{"formula": "wolframite-type ScTaO4", "case": "uniaxially strained by -1.2% along [010]", "xc": "DFT-HSE06", "cell parameter a [Å]": 4.833, "lattice parameter b [Å]": 5.631, "c-axis length [Å]": 5.123, "ρ [g cm⁻³]": 6.909, "⟨dNN⟩ [Å]": 1.953, "shortest Ta nearest-neighbour distance [Å]": 1.890}
{"formula": "orthorhombic La2ScSn2", "sg": "Immm, orthorhombic", "xc": "SevenNet-l3i5 (machine-learned potential)", "average volume per atom [A^3/atom]": 31.2}
{"formula": "VMnFeGa", "sg": "F-43m", "case": "+3.6% uniaxial strain along [111], other dimensions held", "xc": "DFT-PBEsol", "orbital magnetic moment μL of the most magnetic species [μB]": 0.027, "E_strain [meV per atom]": 17.46, "uniaxial stress σ (positive in tension) [GPa]": 13.00}
{"formula": "MgSiO3", "sg": "P21/c", "case": "+3% biaxial strain in the (100) plane", "xc": "r2SCAN+D3(BJ)", "hole effective mass (harmonic mean over directions) [m₀]": 5.642, "E_strain [meV per atom]": 10.49, "average in-plane stress (σxx + σyy)/2 (tensile > 0) [GPa]": 4.962}
{"formula": "cubic ZnTiBr6", "sg": "Fm-3m, cubic", "xc": "PET-MAD-S 1.6 (machine-learned potential)", "Hill-averaged shear modulus GH [GPa]": 12.16, "aggregate Young's modulus Y (VRH) [GPa]": 32.91, "elastic tensor component C11 [GPa]": 51.57, "elastic tensor component C12 [GPa]": 30.12, "elastic tensor component C44 [GPa]": 13.23, "polycrystalline Poisson's ratio ν (Hill average)": 0.353}
{"formula": "rhombohedral SrSb2O4", "sg": "R-3m, rhombohedral", "xc": "DFT (LDA)", "remark": "doubtful: the cell is unstable against strain in DFT", "elastic tensor component C11 [GPa]": 123.5, "elastic tensor component C12 [GPa]": 110.7, "elastic tensor component C13 [GPa]": 31.61, "elastic tensor component C33 [GPa]": 67.16, "elastic tensor component C44 [GPa]": -7.27}
{"formula": "rhombohedral Cd7S5SeTe", "sg": "R3m, rhombohedral", "xc": "DFT-r2SCAN", "average volume per atom [A^3/atom]": 27.3}
{"formula": "orthorhombic TiNAt", "sg": "Pmmn, orthorhombic", "xc": "PET-MAD-S 1.6+D3(BJ) (machine-learned potential)", "remark": "without LO-TO splitting", "top zone-centre optical mode [cm-1]": 632}
{"formula": "rhombohedral PNi2GaO6", "sg": "R3, rhombohedral", "xc": "DFT-r2SCAN", "elastic tensor component C13 [GPa]": 111.7, "elastic tensor component C33 [GPa]": 340.3, "elastic tensor component C44 [GPa]": 70.85, "largest local magnetic moment (spin contribution) [μB]": 1.644, "polycrystalline Poisson's ratio ν (Hill average)": 0.317, "longitudinal sound speed in the polycrystalline material [km s⁻¹]": 7.494}
{"formula": "monoclinic RuO4", "sg": "C2/c, monoclinic", "case": "uniaxially strained by +0.75% along [100]", "xc": "r2SCAN+D3(BJ)", "cell parameter a [Å]": 9.212, "lattice parameter b [Å]": 4.302, "c-axis length [Å]": 8.266, "ρ [g cm⁻³]": 3.750, "⟨dNN⟩ [Å]": 1.688, "shortest Ru nearest-neighbour distance [Å]": 1.688, "expt.": "unstrained RuO4 (monoclinic, C2/c): density = 3.29 g/cm³ (relative density)"}
{"formula": "monoclinic MgCd2Sc6Al3", "sg": "C2/m, monoclinic", "xc": "MACE-MPA-0 (machine-learned potential)", "compression modulus [GPa]": 64}
{"formula": "V3NbAl2N2", "sg": "P3m1", "case": "-3% biaxial strain in the (11-20) plane", "xc": "PBEsol+DMFT", "largest paramagnetic-state d-shell local moment at long times [μB]": 0.294, "instantaneous d-shell moment (maximum over sites) [μB]": 1.863, "effective mass enhancement": 1.299}
{"formula": "triclinic C8H7ClO2Ru", "sg": "P-1, triclinic", "xc": "r2SCAN+D3(BJ)", "remark": "doubtful: the cell isn't fully relaxed", "electron effective mass m* [m₀]": 3.27}
{"formula": "MgLa2CoCu", "sg": "P4/mmm", "xc": "AM05", "formation energy [eV atom⁻¹]": 0.18}
{"formula": "triclinic C26H8Br2F14N2O4", "sg": "P-1, triclinic", "case": "under an applied pressure of 0.5 GPa", "xc": "r2SCAN+rVV10", "electron effective mass m* [m₀]": 2.21}
{"formula": "rhombohedral Hg4CdS3Se2", "sg": "R3m, rhombohedral", "xc": "PET-MAD-S 1.6 (machine-learned potential)", "average volume per atom [A^3/atom]": 22.1}